compound	system	functional	remark	Mayer bond order of the product's new molybdenum–oxygen bond
gas-phase reaction MoO2Br2 + Si(OOH)(OSiH3)3 → MoO(OOSi(OSiH3)3)(OH)Br2	second reactant: a molecular model of a hydroperoxide; surface modeled: silica	ωB97X-D3(BJ)	the new group bends back onto the metal, which a surface may not allow	0.81